Computed values

tetragonal carbon disulfide (space group #136) by DD-RSH-CAM → computed bandgap 5.13 eV